Simulation summary

We ran r2SCAN on HSE06 geometries on the Mg-C pair (Mg_B–C_B) in cubic BN (charge -1, spin 1/2, about C1 symmetry, nucleus: N with 1 C at 1.40 Å, 2 B at 1.50 to 1.54 Å and 1 Mg at 1.84 Å, 1.4 Å from the atom with the most spin) (remark: this charge is never the stable one; in a test radical the isotropic part was over 25% off the all-electron value) and found that its isotropic ¹⁴N hfcc is -6.03 MHz and its dipolar hyperfine coupling T of ¹⁴N (A∥ = A_iso + 2T) is 1.18 MHz.

We ran r2SCAN on HSE06 geometries on Be on Al's site next to Si on Al's site in wurtzite AlN (P63mc) (charge +1, spin 1/2, about Cs symmetry, nucleus: N with 3 Al at 1.89 Å, with the most spin) (remark: in a test radical the isotropic part was over 25% off the all-electron value) and found that its isotropic ¹⁴N hfcc is 42.6 MHz and its dipolar hyperfine coupling T of ¹⁴N (A∥ = A_iso + 2T) is 34.3 MHz.